Calculated properties

Calculations on CoSn (Pm-3m, no. 221) with WC yield a formation energy of 0.1 eV per atom. As measured, CoSn (P6/mmm) has a formation enthalpy of -7 kcal/mol (298 K).